Computed values

hexagonal U₃O₈ was studied in r²SCAN, where its mean voltage with Li down to 0.05 V equals 0.61 V, its capacity for Li down to 0.05 V equals 509 mAh/g and its change of volume with Li down to 0.05 V equals 51 %. inverse trirutile Cr₂WO₆ (P4₂/mnm) was studied in r²SCAN, where its mean voltage with Li down to 0.05 V equals 1.18 V, its capacity for Li down to 0.05 V equals 838 mAh/g and its change of volume with Li down to 0.05 V equals 99 %. Within r²SCAN, RbCr3S5 (C2/m) is found to have a mean voltage with Li down to 0.05 V of 1.20 V, a capacity for Li down to 0.05 V of 667 mAh/g and a change of volume with Li down to 0.05 V of 106 %. Within r²SCAN, UTiO₄ (C2/c) is found to have a mean voltage with Li down to 0.05 V of 0.38 V, a capacity for Li down to 0.05 V of 587 mAh/g and a change of volume with Li down to 0.05 V of 75 %. Within r²SCAN, Hf₂W₂SiH₅ (P4/nmm) (metal: Li, role: anode, start: crystal) (remark: the crystal is unstable) is found to have a mean voltage with Li down to 0.05 V of 0.78 V. Sc5U3S8 (R-3m) was studied in r2SCAN+rVV10, where its mean voltage with Li down to 0.05 V equals 0.26 V, its capacity for Li down to 0.05 V equals 359 mAh/g and its change of volume with Li down to 0.05 V equals 80 %. YSc3S6 (C2/m) was studied in r²SCAN, where its mean voltage with Li down to 0.05 V equals 0.46 V, its capacity for Li down to 0.05 V equals 644 mAh/g and its change of volume with Li down to 0.05 V equals 52 %. Li₂CuAuO₄ (P4₂/mnm) (metal: Li, role: anode) was studied in r²SCAN, where its mean voltage with Li down to 0.05 V equals 1.58 V, its capacity for Li down to 0.05 V equals 812 mAh/g and its change of volume with Li down to 0.05 V equals 126 %. Within r²SCAN, U₂TiO₆ (Ccce) is found to have a mean voltage with Li down to 0.05 V of 0.33 V, a capacity for Li down to 0.05 V of 519 mAh/g and a change of volume with Li down to 0.05 V of 73 %. ordered Zr₀.₅Ti₀.₅O₂ (P2/c) was studied in r²SCAN, where its mean voltage with Li down to 0.05 V equals 0.58 V, its capacity for Li down to 0.05 V equals 621 mAh/g and its change of volume with Li down to 0.05 V equals 66 %. TiNi₂ZnSb₂ (R3m) (metal: Li, role: anode) was studied in r²SCAN, where its mean voltage with Li down to 0.05 V equals 0.72 V, its capacity for Li down to 0.05 V equals 382 mAh/g and its change of volume with Li down to 0.05 V equals 112 %. Within GGA-PBE, PaUTiO₆ (Pc) (metal: Li, role: anode) is found to have a mean voltage with Li down to 0.05 V of 0.31 V, a capacity for Li down to 0.05 V of 514 mAh/g and a change of volume with Li down to 0.05 V of 82 %. Within r²SCAN, CuPa2O6 (P21/c) is found to have a mean voltage with Li down to 0.05 V of 0.64 V, a capacity for Li down to 0.05 V of 517 mAh/g and a change of volume with Li down to 0.05 V of 83 %. Within r2SCAN+rVV10, Mn₂Ga₂S₅ (P3̄m1) is found to have a mean voltage with Li down to 0.05 V of 1.14 V, a capacity for Li down to 0.05 V of 916 mAh/g and a change of volume with Li down to 0.05 V of 95 %. PaTaO5 (C2/c) (metal: Li, role: anode) was studied in r²SCAN, where its mean voltage with Li down to 0.05 V equals 0.53 V, its capacity for Li down to 0.05 V equals 545 mAh/g and its change of volume with Li down to 0.05 V equals 63 %. NpTi₂O₆ (C2/m) was studied in r²SCAN, where its mean voltage with Li down to 0.05 V equals 0.45 V, its capacity for Li down to 0.05 V equals 667 mAh/g and its change of volume with Li down to 0.05 V equals 62 %. Within r2SCAN+rVV10, VMoO₅ (P4/n) is found to have a mean voltage with Li down to 0.05 V of 1.39 V, a capacity for Li down to 0.05 V of 1181 mAh/g and a change of volume with Li down to 0.05 V of 65 %.